Within DFT (r2SCAN), CeCr₄Al₈ (I4/mmm) is found to have an electrons per atom (filled shells, Al 3p) of 2.2 and a band centre from the Fermi level (filled shells, Al 3p) of -3.55 eV. Ca₃MoO₆ (R-3) was studied in DFT (r2SCAN), where its electrons per atom (filled shells, Mo 4d) equals 3.3, its band centre from the valence band top (filled shells, Mo 4d) equals -3.81 eV, its electrons per atom (filled shells, O 2p) equals 5.1 and its band centre from the valence band top (filled shells, O 2p) equals -1.63 eV. CuIrS2 (P1) was studied in DFT (r2SCAN), where its electrons per atom (filled shells, Cu 3d) equals 9.7, its band centre from the valence band top (filled shells, Cu 3d) equals -2.50 eV, its electrons per atom (filled shells, Ir 5d) equals 7.6, its band centre from the valence band top (filled shells, Ir 5d) equals -3.23 eV, its electrons per atom (filled shells, S 3p) equals 4.5 and its band centre from the valence band top (filled shells, S 3p) equals -4.95 eV. Si2Se3S (Cm) was studied in r²SCAN+rVV10, where its electrons per atom (filled shells, Si 3p) equals 2.2, its electrons per atom (filled shells, Se 4p) equals 4.4, its band centre from the valence band top (filled shells, Se 4p) equals -2.38 eV, its electrons per atom (filled shells, S 3p) equals 4.5 and its band centre from the valence band top (filled shells, S 3p) equals -2.95 eV. Within DFT (r2SCAN), SrBOF₃ (P2₁/c) is found to have an electrons per atom (filled shells, B 2p) of 0.9, a band centre from the valence band top (filled shells, B 2p) of -5.28 eV, an electrons per atom (filled shells, O 2p) of 5.0, a band centre from the valence band top (filled shells, O 2p) of -2.18 eV, an electrons per atom (filled shells, F 2p) of 5.6 and a band centre from the valence band top (filled shells, F 2p) of -2.70 eV. Li₄CrGeO₆ (C2) was studied in r²SCAN+U, where its electrons per atom (filled shells, O 2p) equals 5.1 and its band centre from the valence band top (filled shells, O 2p) equals -2.94 eV. Y₂AgAu₃Al₄ (P-4m2) was studied in DFT (r2SCAN), where its electrons per atom (filled shells, Y 4d) equals 2.1, its band centre from the Fermi level (filled shells, Y 4d) equals -2.18 eV, its electrons per atom (filled shells, Ag 4d) equals 9.7, its band centre from the Fermi level (filled shells, Ag 4d) equals -5.60 eV, its electrons per atom (filled shells, Au 5d) equals 9.5 and its band centre from the Fermi level (filled shells, Au 5d) equals -5.67 eV. Within DFT (r2SCAN), LaZn₂Al₅ (Immm) is found to have an electrons per atom (filled shells, Al 3p) of 2.3 and a band centre from the Fermi level (filled shells, Al 3p) of -4.09 eV. Within r²SCAN+rVV10, C₈H₇N₃O₄ (P-1) is found to have an electrons per atom (filled shells, C 2p) of 2.3, a band centre from the valence band top (filled shells, C 2p) of -6.12 eV, an electrons per atom (filled shells, H 1s) of 0.5, a band centre from the valence band top (filled shells, H 1s) of -7.61 eV, an electrons per atom (filled shells, O 2p) of 4.7 and a band centre from the valence band top (filled shells, O 2p) of -4.57 eV. Within DFT (r2SCAN), Sc₈GeTe₄Se₃ (R-3m) is found to have an electrons per atom (filled shells, Te 5s) of 1.7, a band centre from the Fermi level (filled shells, Te 5s) of -12.56 eV, an electrons per atom (filled shells, Te 5p) of 4.7, a band centre from the Fermi level (filled shells, Te 5p) of -4.16 eV, an electrons per atom (filled shells, Se 4p) of 4.7 and a band centre from the Fermi level (filled shells, Se 4p) of -5.30 eV. Within DFT (r2SCAN), La₂YRhAl₃Si₂ (Amm2) is found to have an electrons per atom (filled shells, La 5d) of 2.3, a band centre from the Fermi level (filled shells, La 5d) of -2.48 eV, an electrons per atom (filled shells, La 4f) of 0.2, a band centre from the Fermi level (filled shells, La 4f) of -1.85 eV, an electrons per atom (filled shells, Y 4d) of 2.1 and a band centre from the Fermi level (filled shells, Y 4d) of -2.49 eV. CaAg₂GeSe₄ (Pmn2₁) was studied in r²SCAN+rVV10, where its electrons per atom (filled shells, Ag 4d) equals 9.8, its band centre from the valence band top (filled shells, Ag 4d) equals -3.20 eV, its electrons per atom (filled shells, Ge 4s) equals 1.3, its band centre from the valence band top (filled shells, Ge 4s) equals -9.75 eV, its electrons per atom (filled shells, Ge 4p) equals 2.2 and its electrons per atom (filled shells, Se 4p) equals 4.8.